Computed values

product complex of the gas-phase protolysis RuCp2 + HCOOH → Ru(HCOO)Cp + CpH, S = 0 by ωB97X-D3(BJ) -> Ru-C internuclear distance for the bond broken in going from reactants to products 2.18 Å, MBO(Ru–C) for the bond broken during the reaction 1.25, H-O internuclear distance for the bond broken in going from reactants to products 4.67 Å, MBO(H–O) for the bond broken during the reaction 0.00, r(Ru–O) for the bond made in the reaction 2.17 Å, Mayer bond order (MBO) of the Ru–O bond created during the reaction 0.84
gas-phase reaction Se(NHMe)2 → Se(NHMe) + NHMe by a collision-limit estimate on ωB97M(2)//PBE0-D3(BJ) (remark: not checked against measurements) -> log10 of an upper bound on the high-pressure rate constant in s⁻¹ at 200 °C -4.2, log10 of an upper bound on the high-pressure rate constant in s⁻¹ at 300 °C -0.1, log10 of an upper bound on the high-pressure rate constant in s⁻¹ at 400 °C 2.8
CN-covered Si-terminated HfSi(210) surface (cell axes b < c < a), 1.07 nm² surface supercell by r2SCAN+rVV10//rev-vdW-DF2 (remark: not checked against measurements; at best metastable in rev-vdW-DF2) -> integral formation energy per adsorbate at 7.5 nm⁻² coverage, vs. CH4(g), NH3(g) and H2(g) 2.74 eV
O vacancy trapping two H in amorphous InGaZnO4 prepared by cooling at 3 K/ps, averaged over sites by r2SCAN + transition-state theory (remark: a learned potential made the glass; not checked against measurements; in r2SCAN it would probably ionise first at some sites) -> log10 of the hop rate (s⁻¹) for the lowest-barrier H jump between metal atoms, charge state 0, 100 °C 4.2, log10 of the hop rate (s⁻¹) for the lowest-barrier H jump between metal atoms, charge state 0, 250 °C 6.8, log10 of the hop rate (s⁻¹) for the lowest-barrier H jump between metal atoms, charge state 0, 400 °C 8.3
HI/fluorinated α-Al2O3(0001) (15.3 bridging F nm⁻²), undissociated, 0.73 molecules/nm² by r2SCAN+rVV10 -> total Bader charge summed over the adsorbate atoms, net of nuclear charge 0.02 e, VL shift upon adsorption 0.13 eV
amorphous Si3N4 surface with 4.3 F/nm² and 4.3 NH/nm², etch step (*N)2SiF2 + HF(g) → (*N)SiF3 + *NH (HF breaking the Si-N back bond; once the site has reacted with 1 HF), site: Si, initial bonds: F 1.58 Å, F 1.58 Å, N 1.72 Å, N 1.74 Å, bond broken: 1.72 Å, cell area: 1.16 nm² by RPBE//r2SCAN+rVV10 (remark: not checked against measurements; one patch of a glass that a learned potential made; one site of one small amorphous model; the surface is metastable, as it has a lower form) -> adsorption energy E_ads before reaction (negative = exothermic) -0.15 eV, product energy relative to the separated reactants at the best site found -1.20 eV
gas-phase reaction TaCl4(Me-amd) → TaCl3(Me-amd) + Cl, Me-amd: N,N'-dimethylacetamidinato by CCSD(T)//PBE0-D3(BJ) -> BDE at 298 K 372.9 kJ/mol
near-interface Al dangling bond back-bonded to three N for Si3N4 on polar Al0.25Ga0.75N faces, 0.7 Å into the Al0.25Ga0.75N from interface 1, the metal face, (0001), of Al0.25Ga0.75N against Si3N4, total charge 0, reaction: Al• + H2 → Al-H + H by r2SCAN+rVV10 (remark: one path at one site in one model; the H2 is bound to the site; the released atom ends up bonded, not free; not checked against measurements) -> initial-state energy relative to the isolated neutral dangling bond and gas-phase H2 0.41 eV, transition-state energy relative to the isolated neutral dangling bond and gas-phase H2 0.91 eV, energy change from the isolated neutral dangling bond and gaseous H2 to the final state -0.30 eV, reaction energy from isolated reactants to isolated products 1.00 eV
reaction Rh(hfac)(CO)2* + O* → Rh(CO)2* + CF3C(O)2CHC(CF3)O* on Rh(211), hfac: hexafluoroacetylacetonate by rev-vdW-DF2 (remark: this method missed its lab check; the path may rise further; the barrier may be too low, as DFT didn't follow the whole path; a much lower path may exist; only an estimate, as no saddle converged) -> activation energy relative to the separately adsorbed reactants 1.31 eV
F_O in a-Al2O3 between ruthenium electrodes with (0001) surfaces, interface 1, a-Al2O3 side, 8.2 Å from the electrode's surface plane, site bonded to 3 Al, 10.5×10¹³ /cm² by HSE06 (remark: one site in one model; includes another atom's leaving its site; run without spin) -> defect-induced gain in Bader electrons of the electrode 0.61, shortest bond length of the F atom, to Al 1.83 Å, net atomic charge of F from Bader analysis -0.93 e
a-InGaZnO (In:Ga:Zn = 2:2:1), O atom (bonded to 3 In and 1 Ga; 2.52 Å from the defect) at interstitial H (charge +1; as a hydroxyl; nearest metals In at 2.5 Å, In at 2.7 Å, In at 2.7 Å, In at 2.7 Å and Zn at 2.7 Å) by LAK on r2SCAN geometries (remark: such values missed their lab check; a learned potential made the glass; includes a lasting rearrangement of the glass; the sign means little, as η is near 1) -> NQCC C_Q for ¹⁷O -1.52 MHz
InPdLu (P-62m, no. 189), (11-20) single crystal, transport along [0001], fully diffuse surface scattering (p = 0) by r2SCAN + a Boltzmann size-effect model (remark: not checked against measurements; its bulk resistivity comes from a calculation that missed its lab check; the phonons aren't converged) -> film resistivity ρ at t = 5 nm, T = 295 K 29.1 μΩ cm, film resistivity ρ at t = 10 nm, T = 295 K 27.1 μΩ cm, film resistivity ρ at t = 20 nm, T = 295 K 26.2 μΩ cm
amorphous SiO2 of ordinary density, built by bond switching, one CO molecule, at one cell's lowest site, centred 3.26 Å from the nearest atom of the undisturbed glass, closest contact C to O 3.13 Å by PBE0-D3(BJ) on r2SCAN+rVV10 geometries (remark: not checked against measurements; the glass is a bond-switching model) -> ΔE_sol (free gas → dissolved state, negative if exothermic) -0.34 eV
a free-standing (11-20) film of 5 cation layers cut from hexagonal (P-3m1) La2O3, indexed on a 3.9 × 3.9 × 6.1 Å cell, bare by one-shot HSE06 on r2SCAN+rVV10 orbitals and geometries (remark: not checked against measurements; the k-mesh can miss a band edge) -> two-surface average ionization energy (IE) 4.79 eV, χ (mean of both faces) 0.87 eV, theoretical energy gap (counting any surface states) 3.92 eV
an N dangling bond (backed by two Si) with added H near the interface of SiO2 on Si3N4, 3.7 Å into the amorphous Si3N4 from interface 2 by HISS (remark: one site in one model; shallow levels aren't counted; a lower structure may be missing) -> stable charge state q for any EF in the a-Si3N4 gap 0.00 e
gas-phase dissociation MoO2(NMe2) → MoO2 + NMe2 by CCSD(T)//ωB97X-D3(BJ) (remark: not checked against measurements; some of this molecule's thresholds have a large triples correction) -> BDE at 0 K 4.03 eV